Simulation summary

* AgCl (#160), (11-20)-oriented surface, 10.4 Å thick: HSE06 (remark: doubtful: it includes the strain energy of another functional's geometry) surface formation energy 0.20 J/m²